Simulation summary

## MnFePtCo (space group Pmmm)
rSCAN results
magnetic moment: 0.0 μB/atom

## orthorhombic WNbO$_4$ (space group Cmmm, #65), +0.75% [001] uniaxial strain
PBE results
volume: 12 Å³/atom

## monoclinic yttrium orthoniobate (space group P2$_1$, #4)
SevenNet-l3i5 (machine-learned potential) results
heat of formation: -3.0 eV per atom

## V9TlGe2 (space group Pmmm)
PBE results
a: 4.828 Å
unit-cell parameter b: 4.861 Å
c: 14.56 Å